First-principles data

When the lanthanum yttrium oxide La3YO (Pm-3m) is calculated with r2SCAN+rVV10, the net moment is 0.00 μB per atom.
We ran r2SCAN+rVV10 on the (13-3) surface of Ga5As3Te3 (Cm) and found that its surface energy is 0.71 J/m².
When the iron platinum scandium oxide FePt15Sc16O56 (R-3m) is calculated with r²SCAN, the density is 8.01 g/cm³ and the cohesive energy is 5.73 eV/atom.
We ran r²SCAN on CsLuCdTe3 (Cmcm) and found that its shear modulus is 13 GPa and its Young's modulus is 32 GPa.
We ran r²SCAN on the (102) facet of Lu-Ni-Ag compound Lu2NiAg (P4/mmm) (nonmagnetic calculation) and found that its work function is 3.36 eV.
When K3BiTe3 (P213) is calculated with r2SCAN+rVV10, harmonic, the lowest optical phonon at Γ (negative if imaginary) by r2SCAN is 25 cm⁻¹, the highest phonon at Γ without the LO shift by r2SCAN is 149 cm⁻¹, the lowest phonon among the waves that double the cell (negative if imaginary) by r2SCAN is 19 cm⁻¹, the most imaginary phonon (negative, or 0 if there is none) by r2SCAN is 0 cm⁻¹, the top of the phonon spectrum by r2SCAN is 155 cm⁻¹ and the mean phonon frequency by r2SCAN is 90 cm⁻¹.
We ran HSE on the cesium lead telluride Cs2Pb2Te3 (I213) and found that its calculated band gap is 1.67 eV.
We ran HSE06+D3 on Cu2ZnSiTe4 (I-42m) and found that its calculated band gap is 1.18 eV. Experimentally, it has a band gap of 1.47 eV (stannite, 300 K, direct).
We ran r²SCAN on the (111) facet of lanthanum gold oxide LaAuO3 (C2/m) and found that its ionization potential is 5.76 eV.
When the lanthanum hafnium nitride La4HfN5 (I4) is calculated with r²SCAN, the volume is 17.1 Å³ per atom.
When the (001) facet of hafnium tantalum boride HfTaB2 (Amm2) (sites: 2) is calculated with RPA, on RPBE's structures, the adsorption energy of F in the RPA is -2.44 eV.
We ran r²SCAN on the (211) facet of calcium rhodium germanide Ca2Rh3Ge5 (Ibam) and found that its work function is 3.97 eV.
When the (1-10) facet of Gd8Al7SiO24 (P-1) is calculated with r²SCAN, the surface energy is 1.55 J/m².
When the sodium tantalum nickel selenide Na2TaNiSe4 (C2/c) is calculated with r2SCAN+rVV10, the volume is 25.7 Å³ per atom.
We ran r2SCAN+rVV10 on CaMg2As2 (P-3m1) and found that its shear modulus is 42 GPa and its Young's modulus is 100 GPa.
When a dilute Ge solute in ScTi2N3 (Immm) is calculated with r²SCAN, the heat of solution of Ge is 2.95 eV, the heat of solution of Ge at saturation is 2.95 eV and the change of volume by one atom of Ge is 1.8 Å³.